First-principles data

compound	space group	system	functional	result
Al₂PBi	#122	-	PBEsol	E_form -0.19 eV atom⁻¹
Ga6Se5S	-	sheet	r2SCAN	a 3.742 Å; unit cell dimension b 19.44 Å; out-of-plane distance between the outermost atoms 4.794 Å
Ta₂WO₆ (tantalum tungsten oxide)	#136	(001)-oriented surface, 8.5 Å film	r2SCAN	DOS near EF (about ±0.2 eV) 0.603 states/eV per atom
LuZn2	Imma	-	HSE06	theoretical band-gap energy 0.00 eV